{"formula": "monoclinic hafnium(IV) oxide", "case": "+1.6% [010] uniaxial strain", "xc": "DFT (PBE)", "longest distance from Hf to its first shell of neighbours [Å]": 2.284, "mean transverse strain [%]": -0.625}
{"formula": "WMoZn₁₂", "sg": "R3̄m", "case": "(0001) biaxial strain, ε_∥ = -4.5%, ε_⊥ = 0", "xc": "DFT (PBEsol)", "magnetic moment [μB/atom]": 0.00}
{"formula": "Al₂NP", "sg": "P3m1", "case": "ε_biax = +1.2% in the (0001) plane", "xc": "DFT (PBEsol)", "remark": "without LO-TO splitting", "highest zone-center phonon [cm-1]": 642}
{"formula": "neodymium monoselenide (NdSe)", "sg": "Fm3̄m", "case": "in the unit cell of NdTe", "xc": "HSE06 hybrid DFT", "largest spin moment on one atom [μB]": 3.377, "measured": "unstrained NdSe (cubic, Fm-3m): ordered moment = 1.57 μB (for Nd, 4.2 K)"}
{"formula": "NbWCr2N2", "sg": "P4/nmm", "case": "-0.75% biaxial strain in the (100) plane", "xc": "DFT (PBEsol)", "volume [Å³/atom]": 10.6}
{"formula": "W₃MoSe₄Te₃S", "sg": "Pm", "xc": "DFT-LDA", "hole mass (harmonic mean over directions) [m_e]": 1.130}
{"formula": "CdZnGa₄O₈", "sg": "F4̄3m", "xc": "HSE06@PBE", "calculated smallest direct gap [eV]": 3.604}
{"formula": "Ti₂GaAl", "sg": "Cmmm", "case": "ε_biax = +0.75% in the (100) plane", "xc": "DFT-LDA", "density of states within about 0.2 eV of the Fermi level [states/eV per atom]": 0.845, "mean Fermi velocity [10⁵ m/s]": 3.176}
{"formula": "InGa₂P₃", "sg": "P6₃mc", "xc": "HSE06+D3(BJ)", "calculated smallest direct gap [eV]": 1.683}
{"formula": "wurtzite indium mononitride", "sg": "P6₃mc", "xc": "HSE03", "calculated smallest direct gap [eV]": 0.541, "measured": "band gap = 0.68 eV (300 K, direct)"}
{"formula": "YRe₂SiC", "sg": "Cmcm", "case": "P = 2 GPa", "xc": "DFT (PBE)", "longest distance from Y to its first shell of neighbours [Å]": 2.714, "change in volume [%]": -0.944}
{"formula": "VSnS₄", "case": "two-dimensional crystal", "xc": "DFT (PBEsol)", "lattice constant a [Å]": 3.402, "lattice constant b [Å]": 6.220, "mean distance to the nearest neighbour [Å]": 2.395, "height between the outermost atoms [Å]": 2.866, "shortest distance from S to its first shell of neighbours [Å]": 2.354, "longest distance from S to its first shell of neighbours [Å]": 2.580}